DFT results

| compound | space group | theory | mean atomic volume [Å3/atom] |
|---|---|---|---|
| Bi2CuInO6 | P-1 | r2SCAN+rVV10 | 13 |